{"compound": "Li6CS", "space_group": "P-6m2", "system": "(0001) plane strained biaxially by +1.5%", "method": "DFT (r2SCAN)", "density of states within about 0.2 eV of the Fermi level [states/eV per atom]": 0.086}